* Ca and Zr co-doped wurtzite GaN (8.33% and 8.33% of cation sites, respectively), (0001) epitaxial film, -2% biaxial strain, alloy modeled by one Ga₄₀Ca₄Zr₄N₄₈ SQS: DFT-r2SCAN (remark: the same calculation in r2SCAN+rVV10 missed its lab check) in-plane optical dielectric constant (perpendicular to c) 5.62, electronic contribution-only relative permittivity ε_∞,33, 3 ∥ c 5.90
* monoclinic (P21/c) ZrO2 with Ca on 3.12% of the cation sites and compensating vacancies on 1.56% of the O sites, clamped to the polar phase's (001) plane at -1% biaxial strain, in its own lowest orientation, one quasi-random Zr31CaO63 cell: DFT-PBEsol (remark: not checked against measurements) pseudocubic lattice parameter, shortest axis 5.004 Å, intermediate pseudocubic lattice parameter 5.206 Å, longest edge of the pseudocubic cell 5.340 Å
* Al (space group Fm-3m), randomly placed interstitial B atoms, 2.9 per 100 lattice sites: DFT-PBEsol g(E_F), electronic density of states per atom at the Fermi level 0.40 states/(eV atom)
* Al(CH₃CH(CH₂)CH₃)2Cl on Al/Co-terminated CoAl(110): detailed balance with unit sticking on optB88-vdW//rev-vdW-DF2 (remark: the same calculation in rev-vdW-DF2 missed its lab check on binding energies; some starts fell apart, so it may be short-lived) common logarithm of the desorption rate coefficient k_des in s⁻¹ at 200 °C -3.8, common logarithm of the desorption rate coefficient k_des in s⁻¹ at 300 °C 0.1, common logarithm of the desorption rate coefficient k_des in s⁻¹ at 400 °C 2.9
* SiIN(C(CH₃)(NCH(CH₃)₂))(CH(CH₃)₂)* decomposition to SiI* and iPr-amd* on CoSi(100) with Co/Si termination, iPr-amd: N,N'-diisopropylacetamidinate: r2SCAN+rVV10//rev-vdW-DF2 (remark: the same calculation in rev-vdW-DF2 missed its lab check; no saddle, as the path falls straight to the products; the slab's lower magnetic state isn't used) proposed-path barrier height above the adsorbed initial state 0.18 eV
* CH₂CHCHC adsorbed on the Si-terminated Mo₃Si(110) surface: RPBE//rev-vdW-DF2 (remark: the same calculation in rev-vdW-DF2 missed its lab check) E_form using CH₄ gas and H₂ gas as references 5.34 eV
* aqueous reaction CH3C(O)OOH + H14Si9 (SMILES [SiH2]1[SiH]2[SiH2][SiH]3[SiH2][SiH]1[SiH2][SiH]3[SiH2]2) → CH3COOH + H14OSi9 (SMILES O1[SiH]2[SiH2][SiH]3[SiH2][SiH]1[SiH2][SiH]([SiH2]2)[SiH2]3), solutes in molecular (undissociated) form, 1 M in pure water, implicit solvation only: PBE0-D3(BJ)/SMD//B3LYP-D4 (remark: checked against only a few measurements) ΔG_rxn at 25 °C -446.7 kJ/mol
* monoclinic hafnium(IV) oxide, C at an interstitial site (Cᵢ), charge +1, C1 symmetry, local vibrational mode: the 2nd highest of 2, an asymmetric O-C-O stretch: RPBE at r2SCAN's lattice (remark: its lab check passed, but had no case like this) harmonic wavenumber 864 cm^-1
* amorphous Si3N4 with 4.3 NH2 and 4.3 NH per nm², reaction [C2H3O2]* + Mo(cht)(CO)3 → [C2H3O2]Mo(cht)(CO)2* + CO (Mo(cht)(CO)3 = tricarbonyl(cycloheptatriene)molybdenum) at a full inhibitor layer of acetic acid (bound by AcOH + NH2* → C2H3O2* + NH3; 4.3 per nm²), less one molecule per cell,, 1.16 nm² cell, gas at 10 Pa: transition-state theory on rev-vdW-DF2//r2SCAN+rVV10 (remark: not checked against measurements; its edge-sharing tetrahedra may be unusually reactive; one patch of a glass that a learned potential made; the separated products may be too high; the slab has a lower form; with estimated vibrations) E_a for desorption of the gaseous product (Arrhenius, 250 °C) 0.64 eV, lg(k_des/s⁻¹) for gaseous product desorption, T = 250 °C 7.5
* hydroxylated α-Al₂O₃ (0001) facet with bridge-bonded OH at a surface concentration of 15.3/nm², Cl atom (in HCl, which has no bond to the surface; bonded to H; accepting an H bond from O, donating an H bond to O) of reacted PCl3 (split into Cl2P (on O) and HCl (with H from the slab, with no bond to the surface)), coverage 0.73 × 10¹⁴ cm⁻²: r2SCAN ΔSCF on r2SCAN+rVV10 geometries (remark: not checked against measurements; other products may be lower) ΔBE(Cl 2p3/2) vs. Cl bonded to P in PCl₃(g) -3.46 eV, Cl 2p3/2 CLS in the initial-state approximation, relative to Cl bonded to P in isolated PCl₃ molecules -3.05 eV, Cl 2p3/2 final-state shift (screening part only) vs. P-bonded Cl in PCl₃(g) -0.41 eV
* gas-phase reaction AsH2Me → AsH2 + Me: CCSD(T)//PBE0-D3(BJ) bond-breaking enthalpy at 298 K 260.8 kJ/mol
* Cu₂O(100) with a bridging OH density of 5.6 nm⁻², as a model of the native oxide on Cu, reaction Ru(tmm)(CO)3 → C7H5O3Ru* + H* (by C-H scission; Ru(tmm)(CO)3 = tricarbonyl(trimethylenemethane)ruthenium), A = 1.43 nm², P = 10 Pa: transition-state theory on rev-vdW-DF2//r2SCAN+rVV10 (remark: this method missed its lab check on sticking probabilities; a lower path may exist; with estimated vibrations) log10(k/s⁻¹) from the adsorbed state at 250 °C -1.6